[r2SCAN] Ni2WTaB2 in Pmn21: volume = 10.5 Å³ per atom
[HSE06] CuCs3SiPoTe3 in P212121: volume = 41.9 Å³ per atom
[r2SCAN] SnCu4As4P6 in R3m: volume = 20.3 Å³ per atom
[r2SCAN] Ga8Mg3Se9S6 in P1: volume = 24.3 Å³ per atom
[r2SCAN] DyMgNi4 in F-43m: volume = 13.8 Å³ per atom
[r2SCAN+rVV10] TiNiSr2O5 in P4/mmm: volume = 12.3 Å³ per atom
[r2SCAN+rVV10] W2PbBaO8 in I-4: volume = 15.6 Å³ per atom
[r2SCAN] Pt3Os9CaSr2Sb36 in P-3: volume = 24.4 Å³ per atom
[r2SCAN] phosphorus oxynitride in P41: volume = 12.2 Å³ per atom
[r2SCAN+rVV10] Hf3C2Te in P63/mmc: volume = 15.6 Å³ per atom
[r2SCAN] Lu3AsSeS in Imm2: volume = 21.4 Å³ per atom
[PBEsol] Cd2CuZr6 in P-62m: volume = 20.7 Å³ per atom